{"compound": "Zr4AuP", "space_group": "P4/mcc", "method": "GGA-PBEsol", "remark": "without LO-TO splitting", "highest phonon wavenumber at q = 0 (without LO–TO splitting) [1/cm]": 318}
{"compound": "2H-silicon carbide(10-10) slab", "space_group": "#186", "system": "H-capped slab of thickness 13.4 Å", "method": "WC", "remark": "doubtful: it includes the strain energy of another functional's geometry", "surface energy γ relative to the bulk crystal and gas-phase H2 [J/m^2]": 0.003}
{"compound": "rhombohedral AgSnSe2 (silver tin diselenide)", "space_group": "#166", "system": "neutral selenium vacancy, simulation box of 28 atoms", "method": "GGA-PBE", "N(E) within ~0.4 eV of E_F [states/eV per atom]": 0.321}
{"compound": "monoclinic ordered W0.5Mo0.5S2", "space_group": "#8", "system": "atomically thin sheet, number of layers: 1", "method": "r2SCAN+D3(BJ)", "ΔE_f [eV/atom]": -0.94}
{"compound": "monoclinic IrTe2 (iridium ditelluride)", "space_group": "#12", "method": "GGA-PBEsol", "N(E) within ~0.2 eV of E_F [states/eV per atom]": 0.198}
{"compound": "4H-germanium", "method": "HSE", "theoretical direct band gap [eV]": 0.634}
{"compound": "tetragonal HfTi3CN3", "space_group": "#123", "system": "neutral hafnium vacancy, 32-atom host supercell, chemical potentials taken from the elemental phases", "method": "r²SCAN", "remark": "doubtful: it includes the strain energy of another functional's geometry", "ΔE_f [eV]": 5.21}
{"compound": "rhombohedral platinum telluride (PtTe)", "space_group": "#166", "system": "atomically thin sheet, number of layers: 1", "method": "SevenNet-l3i5 (machine-learned potential)", "remark": "doubtful: it includes the strain energy of another functional's geometry", "ΔE_f [eV/atom]": -0.35}
{"compound": "monoclinic BaPbSr2HF7", "space_group": "#6", "method": "GGA-PBE", "remark": "doubtful: it includes the strain energy of another functional's geometry", "ΔE_mix vs. Amm2 Sr3BaHF7 and Amm2 Pb3BaHF7 [meV/atom]": -10.02}
{"compound": "monoclinic Ni-Cu-Au compound NiCu2Au", "space_group": "#10", "system": "lithium incorporated on the gold sublattice, Li doping level: 12.5%", "method": "DFT-LDA", "unit-cell parameter a [Å]": 4.400, "b lattice parameter [Å]": 2.621, "unit cell dimension c [Å]": 8.507, "average bond length at the dopant site (12 nearest neighbors) [Å]": 2.528, "volumetric strain based on volume per atom [%]": -1.621}
{"compound": "orthorhombic InCl (indium(I) chloride)", "space_group": "#63", "system": "(001) surface plane, d_slab = 13.4 Å", "method": "GGA-PBEsol", "specific surface energy [J/m^2]": 0.17}
{"compound": "tetragonal lead tin selenide (Pb4SnSe5)", "space_group": "#139", "system": "(100) surface plane, d_slab = 4.3 Å", "method": "GGA-PBE", "theoretical direct band gap [eV]": 1.447}
{"compound": "monoclinic SeS (selenium monosulfide)", "space_group": "#3", "method": "DFT-LDA", "electron band mass [m_e]": 0.17}
{"compound": "γ-indium sulfide", "space_group": "#164", "method": "HSE06@PBE", "theoretical bandgap [eV]": 1.26, "lab value": "In2S3 (γ, P-3m1): optical gap 1.88 eV (300 K, As-doped, absorption)"}
{"compound": "Al (aluminum)", "system": "(111) surface plane, d_slab = 13.8 Å", "method": "WC", "remark": "doubtful: it includes the strain energy of another functional's geometry", "specific surface energy [J/m^2]": 0.92, "lab value": "Al (fcc, Fm-3m): mean surface energy 1.14 J/m²"}
{"compound": "Sr2TiNbO6", "space_group": "P4/mmm", "method": "rSCAN", "remark": "doubtful: it includes the strain energy of another functional's geometry", "ΔE_f [eV/atom]": -3.27}